Calculated properties

cubic CoCu (#221) was studied in WC, where its formation energy per atom equals 0.3 eV atom⁻¹. orthorhombic La2LuAl3S9 (#65) (at 6 GPa) was studied in DFT (r2SCAN), where its lattice constant a equals 6.431 Å, its b-axis lattice constant equals 19.53 Å, its c equals 4.523 Å, its D_calc equals 4.807 g cm⁻³, its mean distance to the closest neighbouring atom equals 2.406 Å and its average nearest-neighbor distance at the 2-coordinate S site equals 2.288 Å. Within DFT (PBEsol), rhombohedral InGaSn2O6 (#146) is found to have a D_calc of 6.803 g cm⁻³, a mean distance to the closest neighbouring atom of 2.068 Å, a lattice constant a of 5.510 Å, a c of 14.43 Å and an average nearest-neighbor distance at the 3-coordinate In site of 2.137 Å. Within DFT (PBE), MoAs (Pnma) (on the lattice of FeAs) is found to have an average DOS within approximately ±0.2 eV of the Fermi level of 0.422 states/eV per atom. orthorhombic CdMnZnS3 (#44) (-0.75% equibiaxial strain in (001)) was studied in PET-OMat-S+D3(BJ) (machine-learned potential), where its strain energy equals 0.391 meV per atom and its avg. in-plane stress (+ = tension) equals -0.400 GPa. trigonal InGa5P5Sb (#156) was studied in GFN1-xTB (tight binding) (remark: without LO-TO splitting), where its ω_max(Γ) equals 365 cm-1. trigonal K3AgCr2O8 (#164) was studied in PET-MAD-S 1.6 (machine-learned potential), where its cell volume per atom equals 16 A^3/atom. Within MACE-MPA-0 (machine-learned potential), Mn4Ga3Al (Pmmm) is found to have a minimum optical phonon frequency ω_min at the Γ point (imaginary modes negative) of 100.0 cm-1. Within HSE06@PBE, tetragonal Pb3Zr2SnO9 (#123) (at 3 GPa) is found to have a calculated VBM–CBM gap of 3.6 eV. Within LAK, wurtzite AlP (#186) is found to have a minimum optical phonon frequency ω_min at the Γ point (imaginary modes negative) of 130.3 cm-1. Within DFT (PBE), Al4PAs3 (Pmm2) (remark: doubtful) is found to have a hole effective mass mh* harmonically averaged over directions of 0.259 m0. trigonal Cr2WMoN4 (#156) (+1.6% equibiaxial strain in (0001)) was studied in PET-OMAD-S (machine-learned potential), where its strain energy equals 8.908 meV per atom and its avg. in-plane stress (+ = tension) equals 9.752 GPa. Within PBE+D3(BJ), NbMoS4 (P-6m2) is found to have a lattice constant a of 3.226 Å, a c of 11.97 Å, a D_calc of 4.881 g cm⁻³, a mean distance to the closest neighbouring atom of 2.433 Å, a d_min(Mo–first shell) of 2.415 Å and a longest Mo bond length in the first coordination shell of 2.415 Å. Within MACE-MPA-0 (machine-learned potential), monoclinic V2TaNbO8 (#12) is found to have a GH of 71.01 GPa and a Young's modulus E in the Hill approximation of 188.0 GPa. hexagonal TaNbS2Se2 (#187) was studied in DFT (r2SCAN), where its calculated VBM–CBM gap equals 0.0 eV. monoclinic Ge4SSeTe2 (#6) (-0.8% equibiaxial strain in (001)) was studied in optB88-vdW, where its calculated VBM–CBM gap equals 0.4 eV. orthorhombic ZnGeO2 (#36) was studied in MACE-MPA-0 (machine-learned potential) (remark: without LO-TO splitting), where its ω_max(Γ) equals 521 cm-1. SnPtSe4 (P2/c) (-2.4% uniaxial strain along [010]) was studied in hybrid DFT (HSE06), where its calculated VBM–CBM gap equals 0.7 eV. InBSb2 (R3m) was studied in DFT-LDA, where its bulk elastic modulus equals 58 GPa. cubic Ca (#229) was studied in DFT (PBEsol), where its average DOS within approximately ±0.2 eV of the Fermi level equals 1.543 states/eV per atom, its bulk resistivity × MFP, directional mean equals 15.57 10⁻¹⁶ Ω m² and its total energy with respect to the face-centered cubic phase equals 13.95 meV per atom. Within DFT (r2SCAN), B27 TiSi (-1.5% uniaxial strain parallel to [010]) (remark: without LO-TO splitting) is found to have an ω_max(Γ) of 474 cm-1. monoclinic Ti3VS8 (#10) (at the lattice parameters of Hf3VS8) was studied in PBE+D3(BJ), where its total magnetic moment per atom equals 0.1 μ_B/atom. Within DFT (PBEsol), tetragonal CaSrHf2O6 (#123) is found to have a formation energy per atom of -3.4 eV atom⁻¹. Within DFT (PBE), cubic InGaSb2 (#216) (remark: doubtful: it includes the strain energy of another functional's geometry) is found to have a total energy with respect to the P-4m2-ordered phase of 5.220 meV per atom. Within DFT (PBEsol), rhombohedral In3ScO6 (#155) is found to have an average electron effective mass of 0.25 m0. monoclinic Zn3SSeTe (#8) (-1.6% uniaxial strain parallel to [010]) was studied in DFT (PBE), where its longest Zn bond length in the first coordination shell equals 2.652 Å and its mean lateral strain ε_lat equals 0.444 %. monoclinic Al3B5N4P4 (#8) was studied in DFT (PBE), where its cell volume per atom equals 12 A^3/atom. Within SevenNet-l3i5 (machine-learned potential), tetragonal Pt4CuAl10 (#139) is found to have a formation energy per atom of -0.8 eV atom⁻¹. WMoO6 (P4/n) (+1% biaxial strain in the (001) plane) was studied in TPSS (remark: doubtful: the gap is so narrow that the bands may be inverted), where its hole effective mass mh* harmonically averaged over directions equals 1.575 m0. trigonal CuPd2AuSn2 (#164) (at 5 GPa) was studied in DFT (r2SCAN), where its (V − V0)/V0 equals -3.502 %. Within DFT (r2SCAN), orthorhombic HfZrTi2Si4 (#47) (at 10 GPa) is found to have a lattice constant a of 3.700 Å, a b-axis lattice constant of 4.297 Å, a c of 7.540 Å, a D_calc of 6.618 g cm⁻³, a mean distance to the closest neighbouring atom of 2.606 Å and a d_min(Ti–first shell) of 2.569 Å. LaBiAl2O6 (P42/mcm) was studied in DFT (PBEsol), where its D_calc equals 7.700 g cm⁻³, its mean distance to the closest neighbouring atom equals 2.016 Å, its lattice constant a equals 5.309 Å and its c equals 7.618 Å.